First-principles data

At the HSE06 ΔSCF on r2SCAN+rVV10 geometries level, a Hf atom (bonded to 4 N and C, and to 2 O of the surface) of intact adsorbed Hf(NEtMe)4 on hydroxylated m-HfO2(-111) with terminal and bridging OH coverages of 2.3 and 2.3 nm⁻² (coverage 0.76 per nm²) (remark: its lab check passed, but had no case like this; its calibration, in a metal, may not carry over; less sure for a transition metal in a compound) shows an EB(Hf 4f7/2) (adsorbate-free surface E_vac = 0, calibrated to one experimental line) of 20.93 eV.